Calculated properties

GaAlBAs<sub>3</sub> (P3m1), at 2.5 GPa
functional: r2SCAN+D3(BJ)
V/N: 19.1 Å3/atom